crystal & system & method & remark & result \\
\hline
hydroxylated monoclinic HfO2(001), with 7.6 bridging OH per nm² & band of the bend of OH bonded to two Hf (the highest in wavenumber of 3 such; 4 modes per cell), 1.1 nm² cell & r²SCAN+rVV10 & not checked against measurements & infrared intensity per cell for polarization perpendicular to the surface 4.1 km/mol \\
Cl-terminated Si(111) (initially one Cl per surface Si) with 2.6 Cl atoms per nm² replaced by F & recoil ejection of F from the surface, F recoil perpendicular to and away from the surface, site 0.45 Å below the outermost atom, 1 F–Si surface bond, cell area 1.15 nm², 0 K & r²SCAN molecular dynamics & this method missed its lab check on differences between elements' cohesive energies & minimum recoil energy for ejection 6.61 eV; threshold recoil energy / frozen-atom removal energy 1.15 \\